Simulation summary

| crystal | case | functional | remark | ¹⁷O C_Q [MHz] | EFG tensor asymmetry |
|---|---|---|---|---|---|
| amorphous In-Zn oxide (In:Zn = 1:3) | O atom (bonded to 1 In and 3 Zn; 3.15 Å from the defect) at interstitial H (charge +1; as a hydroxyl; nearest metals Zn at 2.4 Å, Zn at 2.5 Å, In at 2.6 Å, In at 2.7 Å and In at 2.7 Å) | DFT-r2SCAN | such values missed their lab check; a learned potential made the glass | 2.71 | 0.82 |